AlN, nearest-neighbor Zr$_\text{Al}$–Si$_\text{Al}$ pair, +1 charge state, S = 1/2, symmetry close to C1; DD-PBE0 on HSE06 geometries; net unpaired spin on all aluminum atoms combined: 0.15 electrons; net unpaired spin on all nitrogen atoms combined: 0.23 electrons; net unpaired spin on all silicon atoms combined: 0.01 electrons; net unpaired spin on all zirconium atoms combined: 0.61 electrons